Simulation summary

Sulfur on the iodine site (SI) in CsCl-type rubidium iodide in Pm3̄m (1 out of 16) was studied in DFT (PBE), where its ΔE_sub equals 2.75 eV.

The (112̄0) face of tungsten molybdenum chromium nitride WMo₂CrN₄ in P3̄m1 (5.6 Å thin film) was studied in DFT (PBE) (remark: doubtful), where its workfunction equals 4.22 eV.

A neutral germanium vacancy defect (VGe) in TiGeSi in Fdd2 (supercell size: 36 atoms) was studied in r2SCAN meta-GGA, where its density of states within about 0.4 eV of the Fermi energy equals 0.429 states/eV per atom.

Within SevenNet-l3i5 (machine-learned potential), the (100) face of TiHfGe₂Si₂ in C2 (6.6 Å thin film) is found to have a specific surface energy of 1.35 J m-2.

Within PET-OMat-S (machine-learned potential), Ga₆P₅N in P31m is found to have a polycrystalline P-wave velocity of 6.053 km s⁻¹, a polycrystalline shear wave velocity of 3.566 km s⁻¹ and a Debye temperature ΘD from the average sound velocity of 440.4 K.

Within rVV10, a 2D form of CdCl2-type cobalt(II) chloride in R3̄m (layer count 4) is found to have a mean nearest-neighbour (NN) spacing of 2.455 Å, an out-of-plane distance between the outermost atoms of 19.78 Å and an average interlayer distance d of 5.696 Å.

Gallium on the titanium site (GaTi) in TiS₂ (titanium(IV) sulfide) in I4₁/amd (1 out of 8) was studied in DFT (PBEsol), where its ΔE_sub equals 3.55 eV.

Within HSE06 hybrid DFT, Sb₂ScFeO₆ in R3m (remark: not the ground state) is found to have a computed VBM–CBM gap of 3.61 eV.

Boron on the nitrogen site (BN) (site 1 of 2) in Hf₅C₂N₃ in C2/m (1 out of 9) was studied in DFT (PBE), where its ΔE_sub equals 2.33 eV.

Within r2SCAN meta-GGA, the (100) face of indium aluminum phosphide InAl₂P₃ in Imm2 (4.0 Å thin film) is found to have a computed VBM–CBM gap of 2.53 eV.

Within DFT (PBEsol), the (110) face of rock salt scandium mononitride in Fm3̄m (4.7 Å thin film) is found to have a workfunction of 3.35 eV.

Within DFT (PBE), Sr₃BaF₄I₄ in I4mm is found to have a formation energy of -2.92 eV/atom.

Within HSE03, the (112̄0) face of GaAl₂NP₂ in P3m1 (3.6 Å thin film) is found to have a computed lowest direct bandgap of 2.435 eV.

Within HSEsol, a 2D form of hafnium zirconium sulfide HfZrS₄ in P2/m (layer count 1) is found to have a computed VBM–CBM gap of 1.83 eV.

W₂S₃Se in P3̄m1 was studied in DFT (PBE), where its computed largest eigenvalue gap in the neighborhood of the Fermi level equals 0.695 eV and its computed energy of the lowest unoccupied state relative to the highest occupied state equals 0.695 eV.

Within DFT (PBE), bismuth on the indium site (BiIn) in rock salt indium(III) phosphide in Fm3̄m (1 out of 16) (remark: doubtful) is found to have a density of states within about 0.4 eV of the Fermi energy of 0.459 states/eV per atom.

Nitrogen on the oxygen site (NO) (4-fold site) in strontium ruthenium tin oxide Sr₂RuSnO₆ in I4/m (doped with 16.7% nitrogen) was studied in DFT (PBE) (remark: not the ground state), where its lattice parameter a equals 5.675 Å, its lattice constant c equals 8.241 Å, its average nearest-neighbor distance at the 2-coordinate dopant site equals 1.996 Å and its ΔV_atom/V_atom equals 0.553 %.

Phosphorus on the oxygen site (PO) in monteponite (cadmium(II) oxide) (1 out of 16) was studied in SevenNet-l3i5 (machine-learned potential), where its ΔE_sub equals 3.22 eV.

Within PBE+D3(BJ), the (010) surface of InGa2Al2As5 in Cm (6.2 Å film) (remark: doubtful: it includes the strain energy of another functional's geometry) is found to have a specific surface energy of 0.85 J m-2.

Within DFT (PBEsol), carbon on the nitrogen site (CN) in Al₃NP₂ in C222 (1 out of 4) is found to have a ΔE_sub of 2.91 eV.

BiSbTe₃ in R3m was studied in DFT-LDA (remark: doubtful: the gap is so narrow that the bands may be crossed or inverted), where its computed lowest direct bandgap equals 0.032 eV.

Within DFT (PBE), Al substituting for C in CSi7 in R3m (1 in 4) (remark: doubtful: it includes the strain energy of another functional's geometry) is found to have a ΔE_sub of -1.15 eV.

A neutral germanium vacancy defect (VGe) (site 2 of 2) in GeSi₂N₄ in Pm (supercell size: 28 atoms) was studied in DFT (PBEsol) (remark: doubtful), where its highest spin magnetic moment among all atomic sites equals 0.634 Bohr magnetons.

Within PBE+D3(BJ), a (110) slab of InAs (indium(III) arsenide) (~9 Å thick, outermost As replaced by N) is found to have a VBM depth below vacuum of 4.80 eV.